Crystal & Symmetry & System & Functional & Result \\
\hline
Cs2PdHgBr6 & I4/mmm, tetragonal & neutral antisite Hg on the Cs sublattice (HgCs), 40-atom cell & DD-r²SCANH & computed electronic gap between occupied and empty levels 1.410 eV; net spin magnetisation per cell 1 μ_B; maximum site-projected spin moment 0.440 μ_B \\
Np2Rh2In & P4/mbm, tetragonal & (100) face, 3.7 Å film & r²SCAN & density of states within about 0.2 eV of the Fermi energy 0.650 states/eV per atom; electron spin polarization in an energy window around EF 11.63 %; maximum site-projected spin moment 3.956 μ_B \\
PdNiCuSn & Pmmm, orthorhombic & Ag substituting for Pd (AgPd), 25% Ag & r²SCAN & a 3.706 Å; unit cell dimension b 3.834 Å; c lattice constant 4.046 Å; doped-site bond distance d_avg, averaged over the 12 nearest neighbours 2.750 Å; atomic volume change ΔΩ/Ω0 1.381 % \\
KV3Sb5 & P6/mmm & neutral Sb vacancy (6-fold site), 27-atom cell & optB88-vdW & density of states within about 0.4 eV of the Fermi energy 0.646 states/eV per atom \\